{"formula": "SrYMg₆", "sg": "Amm2", "xc": "r²SCAN", "width of hyperbolic range [eV]": 0.00, "mean interband ε2 from 800 to 2500 nm": 40}